MnCr2TiO6 (R3)
functional: r2SCAN+U and HSE06
elastic constant C15: 2.5 GPa

γ-lithium iodate
functional: r2SCAN
elastic constant C11: 98.6 GPa
elastic constant C12: 31.6 GPa
elastic constant C13: 13.1 GPa
elastic constant C22: 69.0 GPa
elastic constant C23: 16.5 GPa
elastic constant C33: 48.0 GPa

Ta2FePdSn2 (I-42d)
functional: r2SCAN
elastic constant C11: 272 GPa
elastic constant C12: 123 GPa
elastic constant C13: 117 GPa
elastic constant C33: 281 GPa
elastic constant C44: 78.5 GPa
elastic constant C66: 72.9 GPa

potassium difluoroiodate (Pca2_1)
functional: r2SCAN
elastic constant C44: 13.3 GPa
elastic constant C55: 6.2 GPa
elastic constant C66: 8.1 GPa